C15 PrMg$_2$(111)/cuprite Cu$_2$O(111) stack by r2SCAN+rVV10 -> shortest distance across 2.26 Å, interface dipole -0.864 eV
MAX-phase Ti$_2$AlN(0001)/monoclinic GaTe(20$\bar{1}$) stack by r2SCAN+rVV10 -> shortest distance across 2.58 Å, interface dipole 0.383 eV
hcp Tl(0001)/rhombohedral In$_5$Cl$_9$(01$\bar{1}$2) stack, fit 2 by r2SCAN+rVV10 -> shortest distance across 3.25 Å, interface dipole -0.794 eV
rhombohedral NiS(10$\bar{1}$1)/orthorhombic AlTaO$_4$(010) stack by r2SCAN+rVV10 -> shortest distance across 1.93 Å, interface dipole 0.335 eV